Task: estimate the ωB97M-V//ωB97X-D3(BJ) result for loss of I⁻ from gaseous WI⁻ leaving a neutral W atom (remark: not checked against measurements; includes a large, rough spin-orbit shift; a ground state's spin is unsure).
Answer: dissociation energy at 0 K 1.75 eV